Calculated properties

r²SCAN run on Ta₃Be₂GaC (Fd3̄m) finished: volume = 13.1 Å³/atom
r²SCAN run on Li₂Ca₆Sc₄O₁₁ (P3̄m1) finished: volume = 12.8 Å³/atom
revTPSS run on NaAgSiS₃ (Cc) finished: volume = 22.9 Å³/atom
optB86b-vdW run on Pt2IrSe4 (R-3m) finished: volume = 19.8 Å³/atom